DFT results

clean ruthenium (0001) surface, reaction Hf(NMe2)4 → C8H23HfN4* + H* (by C-H scission; Hf(NMe2)4 = tetrakis(dimethylamido)hafnium), 1.01 nm² cell, gas at 10 Pa by transition-state theory on r²SCAN+rVV10 (remark: this method missed its lab check on sticking probabilities; crowded by its periodic images) => log₁₀ of the net reaction rate per surface site (s⁻¹) at 150 °C, side reactions ignored 4.1, log₁₀ of the net reaction rate per surface site (s⁻¹) at 250 °C, side reactions ignored 4.1, log₁₀ of the net reaction rate per surface site (s⁻¹) at 350 °C, side reactions ignored 4.0, log₁₀ of the net reaction rate per surface site (s⁻¹) at 450 °C, side reactions ignored 4.0
H2S adsorbed on amorphous HfO2 with 6.7 OH per nm², coverage 0.84 per nm², intact by r²SCAN+rVV10 (remark: one small patch, and a learned potential made the glass) => shortest S-Hf bond length between adsorbate and surface 3.04 Å, largest change in S-H bond length on adsorption 0.012 Å
non-crystalline Ga-Zn oxide of metal composition Ga:Zn = 1:5, Zn atom (bonded to 4 O; 3.24 Å from the defect) at interstitial H (charge -1; as H on metal; nearest metals Zn at 1.6 Å, Zn at 1.7 Å, Zn at 2.2 Å, Zn at 2.8 Å and Zn at 3.2 Å) by HSE06 on r²SCAN geometries (remark: such values missed their lab check; a learned potential made the glass; usually not the lowest form at this charge; includes a lasting rearrangement of the glass) => ⁶⁷Zn NQCC (C_Q) -10.8 MHz
CH$_{3}$C(CH)NCCH(a) → CH$_{3}$C(C)NCCH(a) + H(a) on CoSi(100)-Co/Si by optB88-vdW//rev-vdW-DF2 (remark: the same calculation in rev-vdW-DF2 missed its lab check) => barrier height from the adsorbed reactant to the transition state 1.36 eV
amorphous carbon-doped silicon oxide (SiCOH) with a methyl/Si molar ratio of two thirds (represented by Si$_{27}$C$_{18}$O$_{45}$H$_{54}$), reaction Si-CH3 + HF → Si-F + CH4 of one molecule with one Si-CH3 bond, at one 1.83 Å bond picked for a low transition state, with the attacked Si bonded to 3 O and 1 C, and the leaving C to 3 H and 1 Si at angles of 110°, 111° and 113° to the bond by r²SCAN+rVV10 (remark: not checked against measurements; the glass is a bond-switching model) => reactant complex energy with respect to the isolated molecule and the empty glass -0.47 eV
OH-terminated α-quartz SiO$_{2}$(0001) (geminal silanols, 9.7 OH/nm²), etch step (*O)SiF3 + H2(g) → *OH + SiHF3(g) (H2 breaking the last Si-O back bond; once the site has reacted with 1 HF), 1.44 nm² cell by transition-state theory on HSE06-D3(BJ)//r²SCAN+rVV10 with a CCSD(T) cluster correction (remark: r2SCAN+rVV10 missed its lab check on barriers) => log10(r/s⁻¹) for barrier crossing per vacant site from the gas at 1 Torr and 25 °C -37.4, log10(r/s⁻¹) for barrier crossing per vacant site from the gas at 1 Torr and 250 °C -20.1, log10(r/s⁻¹) for barrier crossing per vacant site from the gas at 1 Torr and 600 °C -10.9
surface reaction SiH$_{2}$I$_{2}$* → SiHI$_{2}$* + H* on the Ni-terminated δ-Ni$_{2}$Si(100) surface (axes b < a < c) by RPBE//rev-vdW-DF2 (remark: not checked against measurements; an adsorbate has partly split) => Δ$_{r}$E for separately adsorbed species -0.38 eV
the reaction CuCl* → Cu* + Cl* on Al-terminated θ-CuAl2(001) precovered with 4.1 CH3 per nm², 1.46 nm² cell by r²SCAN+rVV10//rev-vdW-DF2 (remark: this method puts whole depositions too far uphill; the surface itself rearranges; an adsorbed state may be short-lived; it may split as it lands; an adsorbed atom has sunk below the surface) => Δ$_{r}$E for separately adsorbed species -0.67 eV
aluminum nitride, Si on the Al site ($\mathrm{Si_{Al}}$), charge 0, spin 1/2, about Cs symmetry, nucleus: Al with 4 N at 1.87 to 1.90 Å, 3.13 Å from the atom with the most spin, mean of 2 alike by PBEsol on HSE06 geometries (remark: this charge is never the stable one; the isotropic part lacks core polarization) => ²⁷Al isotropic hyperfine coupling constant 32.4 MHz, b(²⁷Al) = (A$_{∥}$ − A$_{iso}$)/2 1.18 MHz
the reaction NiHCl* → NiCl* + H* on Al/Ni-terminated NiAl(110) by harmonic transition-state theory on optB88-vdW//rev-vdW-DF2 (remark: the same calculation in rev-vdW-DF2 missed its lab check on barriers) => lg(k$_{fwd}$/s⁻¹) at 200 °C 10.4, lg(k$_{fwd}$/s⁻¹) at 300 °C 10.9, lg(k$_{fwd}$/s⁻¹) at 400 °C 11.3, log10 of the reverse rate constant in s⁻¹ at 300 °C, per site at unit coverages 11.6
amorphous In-Ga oxide (In:Ga = 1:1), O atom (neighbours Ga at 1.85 Å (which has 5 O), In at 2.09 Å (5 O), In at 2.18 Å (6 O); 3.73 Å from the defect) at an O vacancy (charge +1; the missing O was bonded to 3 In; nearest metals In at 2.0 Å, In at 2.1 Å, In at 2.5 Å, Ga at 3.4 Å and In at 3.4 Å) by LAK on r²SCAN geometries (remark: a learned potential made the glass; this form is never the stable one in HSE06) => N$_{s}$↑ − N$_{s}$↓ in the atom's PAW sphere 0.004 electrons, n$_{p}$↑ − n$_{p}$↓ within the atomic PAW sphere 0.046 electrons
clean molybdenum (110) surface, reaction Mo(MeCp)(CO)2(NO) → O* + C8H7MoNO2* (Mo(MeCp)(CO)2(NO) = dicarbonyl(methylcyclopentadienyl)(nitrosyl)molybdenum) at a full inhibitor layer of butanethiol (bound by BuSH → C4H9S* + ½ H2; 5.9 per nm²), less one molecule per cell,, 1.54 nm² cell, gas at 10 Pa by transition-state theory on rev-vdW-DF2//r²SCAN+rVV10 (remark: not checked against measurements; from a constrained structure, not a true saddle; the inhibitors move aside, over an unknown barrier; the rate leaves out the wait in a deeper state, so may be far too fast; the top may be a constrained point on the way into the layer; with estimated vibrations) => log₁₀ of the net reaction rate per surface site (s⁻¹) at 150 °C, side reactions ignored -12.6, log₁₀ of the net reaction rate per surface site (s⁻¹) at 250 °C, side reactions ignored -10.6, log₁₀ of the net reaction rate per surface site (s⁻¹) at 350 °C, side reactions ignored -9.2
RhF$_{6}$ + H → RhF$_{5}$ + HF reaction with all species adsorbed on Rh(111) by optB88-vdW//rev-vdW-DF2 (remark: this method puts whole depositions too far uphill) => Δ$_{r}$E for separately adsorbed species -0.96 eV
bare CoSi$_{2}$(111) slab whose topmost trilayer is Si–Co–Si, Si atom (bonded to 2 H and 2 N, and to Co of the surface) of intact adsorbed SiH2(NEt2)2, coverage 0.91 per nm² by r²SCAN ΔSCF on r²SCAN+rVV10 geometries (remark: not checked against measurements; partly dissociated, with a bond stretched by over 18%; at best metastable, as a reacted form is lower) => core-level Si 2p3/2 binding-energy shift (relative to Si bonded to 2 H and 2 N in gaseous SiH2(NEt2)2, after adding the adsorbate-free surface's work function) -0.97 eV, initial-state part of the Si 2p3/2 shift (relative to Si bonded to 2 H and 2 N in gaseous SiH2(NEt2)2, after adding the adsorbate-free surface's work function) 1.63 eV, final-state (screening) part of the Si 2p3/2 shift (relative to Si bonded to 2 H and 2 N in gaseous SiH2(NEt2)2, after adding the adsorbate-free surface's work function) -2.60 eV
cubic indium oxide, F in an interstitial position ($\mathrm{F_{i}}$), in its lowest form at each charge by DD-r²SCAN (remark: not checked against measurements) => lowest diagonal component of the elastic dipole tensor in its principal axes, for charge state -1 and a Fermi level at the valence band edge (positive if it swells the crystal) 4.6 eV, intermediate principal component of the defect elastic dipole in charge state -1, Fermi energy at the valence-band maximum, positive for a defect that expands the host 8.8 eV, maximum eigenvalue of the elastic dipole tensor P$_{ij}$ for q = -1 and E$_{F}$ = E$_{VBM}$ (positive = expansive) 8.8 eV
[WCl$_{6}$]⁻(aq), octahedral, doublet by ωB97M-V/SMD//B3LYP-D4 with no outer waters (remark: a structure keeps a stray imaginary mode) => orbital energy of the HOMO -8.858 eV, lowest unoccupied MO energy (orbital may be spatially diffuse) -2.285 eV, continuum solvation energy -161.8 kJ mol⁻¹, electric dipole moment with respect to the center of mass 0.01 D